Computed values

formula; system; functional; remark; result
indium gallium oxide (amorphous, 1 In per 1 Ga); "In atom (bonded to 6 O; to 7 O without the defect; 3.28 Å from the defect) at interstitial H (charge -1; as a hydroxyl; nearest metals Ga at 2.4 Å, Ga at 2.5 Å, In at 2.7 Å, In at 2.7 Å and Ga at 2.7 Å)"; r2SCAN; "not checked against measurements; a learned potential made the glass; metals trap two of the electrons, and in HSE06 such forms are almost never as stable as charge +1; includes a lasting rearrangement of the glass; without the cell's charged background, about 0.2 eV higher per unit of positive charge; with the core hole its sign may differ"; "initial-state indium 1s core-electron binding energy minus its mean value in the film without defects 0.04 eV; initial-state In 1s core-level binding energy shift relative to the same atom in the defect-free structure -0.18 eV"
gaseous InCl2(NEtMe); name: dichloro(ethylmethylamido)indium; ωB97X-D3(BJ); -; "minimum In–Cl distance between central atom and ligand 2.297 Å; longest In–Cl distance from the central atom to a ligand 2.313 Å; In–N interatomic distance 1.979 Å; angle between two In–Cl bonds 114 °; θ_min(Cl–In–N) 115 °; largest chlorine–indium–nitrogen bond angle 131 °"